DFT results

1. Hf3ZrO [P1], P substituting for O (next to 5 Hf and 1 Zr), 1 in 6: DFT (r2SCAN) lattice constant a 5.617 Å, lattice constant b 6.160 Å, lattice constant c 6.154 Å, mean distance from the doped site to its 6 nearest neighbours 2.471 Å, change in volume per atom 2.939 %
2. KH2CoPO5 [Pmn21], Si substituting for P, 1 in 4: DFT (PBEsol) net spin moment of the cell 13 μB, largest spin moment on one atom 2.674 μB
3. Pd3Te4 [C2/m]: SG4 density of states within about 0.4 eV of the Fermi level 0.516 states/eV per atom
4. ScPt5Zn4 [P4/mmm], (101) surface plane, 11.4 Å slab: hybrid DFT (HSE06) density of states within about 0.2 eV of the Fermi level 0.237 states/eV per atom
5. Hf2Pt9Bi [P4/mmm], neutral platinum vacancy (site 1 of 4), 24-site supercell, all Δμ = 0 relative to the elemental phases: DFT (PBEsol) formation energy 0.47 eV
6. Pb4CdTe5 [C2/m]: hybrid DFT (HSE06) formation energy -0.45 eV/atom
7. TiNbRh6In4 [I4/mmm]: DFT (r2SCAN) volume 16.3 Å³/atom
8. HfTaNbC3 [P4mm], tungsten substituting for tantalum (site 2 of 2), substituted fraction x = 1/8: DFT (PBEsol) substitution energy 1.68 eV
9. K2NiCl4 [I4/mmm], (001) surface plane, 15.0 Å slab: MACE-MPA-0 (machine-learned potential) surface energy 0.02 J/m2
10. Zr4AlC2Sb [P-6m2]: DFT (r2SCAN) density of states within about 0.4 eV of the Fermi level 0.390 states/eV per atom
11. BaMg2Au [Cmcm]: DFT (r2SCAN) density of states within about 0.2 eV of the Fermi level 0.532 states/eV per atom
12. Rb3LuF6 [C2/m]: PET-MAD-S 1.6 (machine-learned potential) lowest optical phonon at the zone centre (negative if imaginary) 31.25 cm⁻¹
13. La2Ni3Si2 [C2/m]: PET-OMat-S (machine-learned potential) formation energy -0.62 eV/atom
14. chalcopyrite ZnSnN2 [I-42d], (110) surface, 8.4 Å film: hybrid DFT (HSE06) computed smallest direct gap 1.465 eV
15. CaPt2AlGe [P4/nmm], (100) surface plane, 8.2 Å slab: DFT (r2SCAN) computed band gap 0.00 eV
16. BaSi4O9 [P-6c2]: hybrid DFT (HSE06) formation energy -2.98 eV/atom
17. BaPbZr2O6 [Cm], neutral copper interstitial defect, 30-site supercell: hybrid DFT (HSE06) computed widest gap near the Fermi level 2.486 eV, computed gap between filled and empty levels 0.000 eV
18. TaRu2RhAl2 [P4mm]: AM05 computed band gap 0.00 eV
19. MgLa2HfO6 [P2_1/c], nitrogen substituting for oxygen (site 1 of 3), substituted fraction x = 1/24: hybrid DFT (HSE06) computed widest gap near the Fermi level 3.112 eV, computed gap between filled and empty levels 2.353 eV, net spin moment of the cell 1 μB, largest spin moment on one atom 0.708 μB
20. Ta2Mo3 [P4/mmm], (110) surface plane, 4.5 Å slab: r²SCAN+SOC (remark: doubtful) density of states within about 0.2 eV of the Fermi level 1.259 states/eV per atom
21. Cd5STe4 [Cm], neutral Cd vacancy (site 3 of 5), 30-atom cell: DFT (r2SCAN) (remark: doubtful) net spin moment of the cell 0.499 μB, largest spin moment on one atom 0.086 μB
22. La2Sc2Bi2P [I4/mmm], (100) surface plane, 9.7 Å slab: DFT (r2SCAN) work function 3.17 eV
23. ordered Sc0.125In0.75Ga0.125N [Pm], neutral native nitrogen interstitial, 32-site supercell: TASK net spin moment of the cell 1 μB, largest spin moment on one atom 0.396 μB
24. Y2Co2Zn [P4/mbm], cadmium substituting for zinc, substituted fraction x = 1/6: DFT (r2SCAN) (remark: doubtful: the cells may be in different spin or electronic states, so their differences needn't come from the stated change) lattice constant a 7.025 Å, lattice constant c 3.920 Å, change in volume per atom 5.958 %
25. BaNi3 [R-3m], (11-20) surface plane, 6.1 Å slab: DFT (PBEsol) net magnetic moment 0.30 μB/atom
26. Cs2HgClBr3 [Immm], (100) surface, 8.2 Å film: hybrid DFT (HSE06) computed band gap 2.26 eV
27. ordered Cs0.2Rb0.8Br [I4/mmm], (001) surface plane, 17.3 Å slab: HISS+SOC computed band gap 5.62 eV
28. LaCoN3 [C2/m], (010) surface plane, 8.0 Å slab: hybrid DFT (HSE06) computed smallest direct gap 1.328 eV
29. Ca2AuGa [Fm-3m]: hybrid DFT (HSE06) computed band gap 0.00 eV
30. Rh3Ge2 [P-3m1], neutral germanium vacancy, 30-site supercell: DFT (PBEsol) (remark: doubtful) density of states within about 0.4 eV of the Fermi level 0.460 states/eV per atom
31. ScAg8 [I4/mmm], (110) surface plane, 12.2 Å slab: DFT (r2SCAN) surface energy 0.93 J/m2
32. Ti5V8 [R-3m], neutral oxygen interstitial defect, Ti-rich limit, 52-atom supercell: DFT (r2SCAN) formation energy -5.57 eV